First-principles data

crystal & space group & functional & remark & net moment [μB/atom] \\
\hline
Ni$_5$O$_4$(O$_2$) & No. 166 & r2SCAN & - & 0.00 \\
BiAlTe & No. 62 & optB88-vdW & - & 0.00 \\
Ge2B2O7 & C2/m & HSE06 & - & 0.00 \\
CsK$_2$Sb (potassium cesium antimonide) & No. 225 & r2SCAN+rVV10 & - & 0.00 \\
Ru4Pd2Ag7Zn2Ge3 & P4/mmm & PBEsol & - & 0.00 \\
(NO)(PF$_6$) (nitrosyl hexafluorophosphate) & No. 2 & r2SCAN+rVV10 & - & 0.00 \\
Mg$_2$CdSb$_2$ & No. 137 & r2SCAN+rVV10 & - & 0.00 \\
InTaWAsSe$_2$ & No. 156 & r2SCAN+rVV10 & - & 0.00 \\
TiMnGe & No. 189 & revTPSS & - & 0.00 \\
NaCa$_3$Nb$_4$O$_{12}$ & No. 59 & r2SCAN & - & 0.00 \\
Cr6AlSi2B6 & Cmmm & r2SCAN & the magnetic order is undecided & 0.00 \\
BaCdSnP$_2$ & No. 166 & r2SCANh & - & 0.00 \\